{"formula": "rhombohedral CaLa₂PbO₆", "sg": "R3̄", "case": "in the unit cell of CaLa₂GeO₆", "xc": "rSCAN", "calculated lowest direct bandgap [eV]": 4.737}
{"formula": "orthorhombic MgSnPSb", "sg": "I2₁2₁2₁", "xc": "r2SCANh", "calculated lowest direct bandgap [eV]": 1.246}
{"formula": "La3Au3AsP2H3", "sg": "R3", "xc": "HSE06", "calculated lowest direct bandgap [eV]": 0.813, "hole effective mass (harmonic mean over directions) [m0]": 0.239}
{"formula": "orthorhombic AlSeCl", "sg": "Pmmn", "xc": "DD-r2SCANH", "calculated lowest direct bandgap [eV]": 3.000}
{"formula": "trigonal CaAg₂S₂", "sg": "P3̄m1", "case": "external pressure of 20 GPa", "xc": "evGW@r2SCAN", "calculated lowest direct bandgap [eV]": 2.346, "median optical transition energy E_med [eV]": 6.895}
{"formula": "monoclinic Fr₃CuAg₂Sb₂", "sg": "C2/m", "xc": "r2SCAN", "calculated lowest direct bandgap [eV]": 1.537}
{"formula": "tetragonal CuAgHgSnTe₄", "sg": "I4̄", "xc": "r2SCAN0", "calculated lowest direct bandgap [eV]": 0.979}
{"formula": "rhombohedral Bi₃InTe₆", "sg": "R3m", "xc": "HSE06+D3(BJ)", "calculated lowest direct bandgap [eV]": 0.918}
{"formula": "orthorhombic Al₇P₃As₃Sb", "sg": "Imm2", "xc": "HSE06", "calculated lowest direct bandgap [eV]": 1.605}
{"formula": "trigonal Pb₂In₂S₃Po₂", "sg": "P3̄m1", "case": "+1.6% (0001) biaxial strain", "xc": "BEEF-vdW", "remark": "doubtful: the gap is so narrow that the bands may be crossed or inverted", "calculated lowest direct bandgap [eV]": 0.071}
{"formula": "C2H4N2S2", "sg": "P21/c", "case": "at 3 GPa", "xc": "DD-r2SCANH", "calculated lowest direct bandgap [eV]": 3.941}
{"formula": "tetragonal CsRbH₂Cl₄", "sg": "I422", "case": "external pressure of 1 GPa", "xc": "BEEF-vdW", "calculated lowest direct bandgap [eV]": 5.684}